Computed values

Al2SiO5 with an amorphous structure, one Ne atom, at one cell's bottleneck, in a ring of 3 Al, 3 Si and 6 O atoms, centred 1.69 Å from the nearest atom of the undisturbed glass, closest contact Ne to O 2.36 Å by r2SCAN+rVV10 (remark: a learned potential made the glass) -> hop distance over the barrier 5.1 Å, maximum displacement of any glass atom between the initial and final states of the hop 0.1 Å, activation energy for that single hop out of the shallower well (coarser computational settings) 0.89 eV, ΔE‡ for that one hop from the deeper to the shallower site (coarser settings) 1.15 eV
a-GaZnO (Ga:Zn = 2:1), Ga atom (bonded to 5 O; 3.73 Å from the defect) at interstitial H (charge -1; as H on metal; nearest metals Ga at 1.6 Å, Ga at 2.5 Å, Zn at 2.6 Å, Ga at 2.9 Å and Ga at 3.1 Å) by r2SCAN (remark: such values missed their lab check; a learned potential made the glass; usually not the lowest form at this charge) -> C_Q (e²qQ/h) of ⁷¹Ga -15.8 MHz, η (EFG) 0.56
indium(III) phosphide, Mg_In–O_P complex, charge 0, C3v symmetry, local vibrational mode: the 3rd highest of 4, shared by the defect's Mg and O, in a phonon gap by RPBE at r2SCAN's lattice (remark: its lab check passed, but had no case like this) -> harmonic wavenumber for a supercell of 64 lattice sites with single-k-point sampling 212 cm⁻¹
HfO2/SiO2 on Si(001), O vacancy (charge 0; 1.6 Å into the amorphous HfO2 from the SiO2/HfO2 interface nearest the channel's upper face; nearest its centre are O at 1.4 Å, O at 1.6 Å and Hf at 2.0 Å) in a stack by PBEsol on HSE06 geometries (remark: atoms' shifts narrowly missed their lab check; one small model of the interface; atoms move off their sites; the defect has rebonded away from its first site) -> defect-induced initial-state Hf 4f core-level shift for one atom 3.3 Å from the defect center -0.22 eV, defect-induced initial-state Hf 4f core-level shift for one atom 3.4 Å from the defect center -0.24 eV, initial-state contribution to the defect-induced O 1s binding-energy shift ΔE_B, averaged over 2 atoms at a distance of 3.4 Å from the defect center -0.30 eV, defect-induced initial-state O 1s core-level shift for one atom 3.5 Å from the defect center -0.03 eV
F-covered Si0.5Ge0.5(100) surface (2×1, 1 F on each dimer atom), etch step (*Ge)2(*GeF)SiF + F2(g) → (*Ge)(*GeF)SiF2 + *GeF (F2 breaking the Si-Ge back bond), Si site, starting coordination 1 F (1.59 Å) + 3 Ge (2.38, 2.38, 2.46 Å), rupture of the 2.38 Å bond, lateral cell area 1.22 nm² by r2SCAN+rVV10 (remark: one random arrangement of the alloy) -> outward surface dipole change per cell from before to after the step, with any gas-phase product removed -0.06 e Å
normal spinel magnesium aluminum oxide, Sn_Mg center, chemical potentials referenced to the elemental phases by r2SCAN with HSE06 band edges (remark: not checked against measurements) -> E_form (E_F at midgap) 5.19 eV, equilibrium charge state for a mid-gap Fermi level 2 e
aqueous cleavage of the Ge-H bond of Ge(GeH3)3-H (a cluster model of germanium) by F⁻ with NH4⁺, 3 additional explicit water molecules, 1 M preassociated etchant, direct pathway without adduct formation by r2SCAN-D4/SMD//B3LYP-D4 (remark: this method missed its lab check; ωB97M-V's barriers for Ge and SiGe are far above those from measured etch rates) -> Gibbs free energy of activation ΔG‡ at 25 °C for the greatest climb from the reactants or any previously reached minimum 134.3 kJ mol⁻¹, log10 of the Eyring rate constant per bond (s⁻¹) at 25 °C and 1 M preassociated etchant -10.7
amorphous In-Ga-Zn oxide (In:Ga:Zn = 2:3:1), O atom (bonded to 2 Ga and 1 Zn; 3.00 Å from the defect) at interstitial H (charge -1; as H on metal; nearest metals Zn at 1.7 Å, Ga at 2.0 Å, In at 2.2 Å, In at 2.3 Å and Zn at 2.9 Å) by r2SCAN (remark: such values missed their lab check; a learned potential made the glass; usually not the lowest form at this charge) -> oxygen-17 quadrupolar coupling C_Q 4.87 MHz, η (EFG) 0.63